Computed values

According to PBEsol, fergusonite lutetium niobate has a mean Nb–neighbor distance (4 nearest neighbors) of 1.890 angstrom.